Calculated properties

At the DFT-PBEsol level, Sr2PtAu (space group P4/mmm) shows a bulk resistivity at room temperature of 13.2 μΩ·cm.